{"compound": "wurtzite ZnTe", "space_group": "P63mc", "system": "-2% uniaxial strain along [0001]", "method": "bond-order (force field)", "E(ε) − E(0) [meV atom⁻¹]": 2.617, "σ_uniaxial (tensile > 0) [GPa]": -1.520}
{"compound": "SiO2", "space_group": "I-4m2", "system": "-0.75% biaxial strain in the (100) plane", "method": "PET-OMat-S+D3(BJ) (machine-learned potential)", "E(ε) − E(0) [meV atom⁻¹]": 0.920, "half-trace of the in-plane stress tensor (compression negative) [GPa]": -0.909}
{"compound": "SnSi3", "space_group": "P3m1, #156", "system": "-0.8% biaxial strain in the (0001) plane", "method": "PET-OMAD-S (machine-learned potential)", "E(ε) − E(0) [meV atom⁻¹]": 1.396, "half-trace of the in-plane stress tensor (compression negative) [GPa]": -1.225}
{"compound": "Cs3BrI2", "space_group": "P4/mmm, #123", "system": "+1% biaxial strain in the (001) plane", "method": "MACE-MPA-0 (machine-learned potential)", "E(ε) − E(0) [meV atom⁻¹]": 0.698, "half-trace of the in-plane stress tensor (compression negative) [GPa]": 0.231}
{"compound": "TiAl", "space_group": "P-6m2", "system": "+1% biaxial strain in the (0001) plane", "method": "PET-OMat-S (machine-learned potential)", "E(ε) − E(0) [meV atom⁻¹]": 2.021, "half-trace of the in-plane stress tensor (compression negative) [GPa]": 1.828}
{"compound": "NbSiC2", "space_group": "Pm", "system": "+3.6% biaxial strain in the (001) plane", "method": "r2SCAN meta-GGA", "E(ε) − E(0) [meV atom⁻¹]": 29.89, "half-trace of the in-plane stress tensor (compression negative) [GPa]": 11.40}
{"compound": "KCu2TaSe4", "space_group": "Ama2, #40", "system": "-1% biaxial strain in the (010) plane", "method": "PET-MAD-S 1.6 (machine-learned potential)", "E(ε) − E(0) [meV atom⁻¹]": 0.765, "half-trace of the in-plane stress tensor (compression negative) [GPa]": -0.495}
{"compound": "K2PdCl4", "space_group": "P4/mmm, #123", "system": "+1.2% biaxial strain in the (100) plane", "method": "DFT (PBEsol)", "E(ε) − E(0) [meV atom⁻¹]": 0.592, "half-trace of the in-plane stress tensor (compression negative) [GPa]": 0.363}
{"compound": "MgZnTe2", "space_group": "P-4m2, #115", "system": "+2% biaxial strain in the (001) plane", "method": "DFT (PBEsol)", "E(ε) − E(0) [meV atom⁻¹]": 3.499, "half-trace of the in-plane stress tensor (compression negative) [GPa]": 0.908}
{"compound": "InGaAlN3", "space_group": "Cm, #8", "system": "+2% uniaxial strain along [100]", "method": "SevenNet-0 (machine-learned potential)", "E(ε) − E(0) [meV atom⁻¹]": 3.244, "σ_uniaxial (tensile > 0) [GPa]": 4.097}
{"compound": "ScAlN2", "space_group": "P3m1, #156", "system": "-2.4% uniaxial strain along [11-20]", "method": "PET-OMAD-S (machine-learned potential)", "E(ε) − E(0) [meV atom⁻¹]": 4.123, "σ_uniaxial (tensile > 0) [GPa]": -4.497}
{"compound": "AuAlSe2", "system": "sheet, +0.75% biaxial strain in its plane", "method": "MACE-MPA-0 (machine-learned potential)", "remark": "doubtful: it relaxed to a cell whose proportions differ from the given one's by over 8%", "E(ε) − E(0) [meV atom⁻¹]": 0.704, "avg. in-plane σ2D (tension > 0) [N/m]": 0.327}
{"compound": "NaLaSn2O6", "space_group": "I-42m, #121", "system": "-1% biaxial strain in the (110) plane", "method": "DFT (PBEsol)", "E(ε) − E(0) [meV atom⁻¹]": 2.749, "half-trace of the in-plane stress tensor (compression negative) [GPa]": -3.208}
{"compound": "RbKSn2O3", "space_group": "R-3m, #166", "system": "-0.5% biaxial strain in the (0001) plane", "method": "DFT (PBEsol)", "E(ε) − E(0) [meV atom⁻¹]": 0.500, "half-trace of the in-plane stress tensor (compression negative) [GPa]": -0.548}
{"compound": "Cd2STe", "space_group": "P3m1, #156", "system": "+0.5% uniaxial strain along [11-20]", "method": "Stillinger-Weber (force field)", "E(ε) − E(0) [meV atom⁻¹]": 0.148, "σ_uniaxial (tensile > 0) [GPa]": 0.306}
{"compound": "SnSi5C4Ge2", "space_group": "P3m1, #156", "system": "+2.4% uniaxial strain along [1-100], other dimensions held", "method": "DFT (PBE)", "remark": "doubtful", "E(ε) − E(0) [meV atom⁻¹]": 4.333}
{"compound": "CuTaS3", "space_group": "Pnma, #62", "system": "+2% biaxial strain in the (001) plane", "method": "SevenNet-0 (machine-learned potential)", "E(ε) − E(0) [meV atom⁻¹]": 3.494, "half-trace of the in-plane stress tensor (compression negative) [GPa]": 1.382}
{"compound": "CoCl2", "system": "sheet, +1.5% uniaxial strain along a shortest lattice vector, other dimensions held", "method": "SevenNet-0 (machine-learned potential)", "E(ε) − E(0) [meV atom⁻¹]": 1.002, "2D uniaxial stress σ (positive in tension) [N/m]": 0.590}
{"compound": "YLuO3", "space_group": "P3m1, #156", "system": "+2% biaxial strain in the (11-20) plane", "method": "PET-MAD-S 1.6 (machine-learned potential)", "E(ε) − E(0) [meV atom⁻¹]": 6.454, "half-trace of the in-plane stress tensor (compression negative) [GPa]": 3.871}
{"compound": "PtCu2", "space_group": "P-3m1, #164", "system": "+1% biaxial strain in the (0001) plane", "method": "EAM (force field)", "E(ε) − E(0) [meV atom⁻¹]": 2.080, "half-trace of the in-plane stress tensor (compression negative) [GPa]": 2.631}
{"compound": "CdZnS2", "space_group": "R3m", "system": "-1.5% biaxial strain in the (10-10) plane, other dimensions held", "method": "DFT (PBEsol)", "E(ε) − E(0) [meV atom⁻¹]": 5.653, "half-trace of the in-plane stress tensor (compression negative) [GPa]": -2.542}
{"compound": "CoNiCu", "space_group": "I4mm, #107", "system": "-0.5% uniaxial strain along [110]", "method": "EAM (force field)", "E(ε) − E(0) [meV atom⁻¹]": 0.095, "σ_uniaxial (tensile > 0) [GPa]": -0.537}
{"compound": "Cs2FeGaS4", "space_group": "C2, #5", "system": "-3% biaxial strain in the (001) plane", "method": "SevenNet-l3i5 (machine-learned potential)", "E(ε) − E(0) [meV atom⁻¹]": 4.824, "half-trace of the in-plane stress tensor (compression negative) [GPa]": -0.860}
{"compound": "Cd5ZnSSe5", "space_group": "Cm", "system": "-1.2% uniaxial strain along [010]", "method": "PET-OMat-S (machine-learned potential)", "E(ε) − E(0) [meV atom⁻¹]": 0.644, "σ_uniaxial (tensile > 0) [GPa]": -0.600}
{"compound": "Fe5Co3Ni2", "space_group": "Cmmm, #65", "system": "-1% biaxial strain in the (001) plane", "method": "EAM (force field)", "E(ε) − E(0) [meV atom⁻¹]": 0.669, "half-trace of the in-plane stress tensor (compression negative) [GPa]": -1.106}
{"compound": "B1 TiC", "system": "+1% uniaxial strain along [001]", "method": "MACE-MPA-0 (machine-learned potential)", "E(ε) − E(0) [meV atom⁻¹]": 1.734, "σ_uniaxial (tensile > 0) [GPa]": 5.381}
{"compound": "SrCaFe2O6", "space_group": "P4/mmm", "system": "-3% biaxial strain in the (100) plane", "method": "DFT (PBE)", "remark": "doubtful", "E(ε) − E(0) [meV atom⁻¹]": 15.64}
{"compound": "Ga3AlO6", "space_group": "Cm", "system": "-1% biaxial strain in the (001) plane", "method": "GFN1-xTB (tight binding)", "E(ε) − E(0) [meV atom⁻¹]": 1.789, "half-trace of the in-plane stress tensor (compression negative) [GPa]": -2.632}
{"compound": "AuPbO2", "space_group": "P63/mmc, #194", "system": "+1.6% uniaxial strain along [0001], other dimensions held", "method": "PET-MAD-S 1.6 (machine-learned potential)", "E(ε) − E(0) [meV atom⁻¹]": 2.960, "σ_uniaxial (tensile > 0) [GPa]": 3.260}
{"compound": "CdBrI", "system": "sheet, +1.6% biaxial strain in its plane", "method": "WC", "E(ε) − E(0) [meV atom⁻¹]": 2.881, "avg. in-plane σ2D (tension > 0) [N/m]": 0.574}
{"compound": "LiBSe2", "space_group": "P3m1, #156", "system": "-1.5% biaxial strain in the (0001) plane", "method": "MACE-MPA-0 (machine-learned potential)", "E(ε) − E(0) [meV atom⁻¹]": 2.594, "half-trace of the in-plane stress tensor (compression negative) [GPa]": -1.532}
{"compound": "CoAuCu2Sn4", "space_group": "P3m1, #156", "system": "-1% uniaxial strain along [11-20]", "method": "PET-OMat-S (machine-learned potential)", "E(ε) − E(0) [meV atom⁻¹]": 0.299, "σ_uniaxial (tensile > 0) [GPa]": -0.504}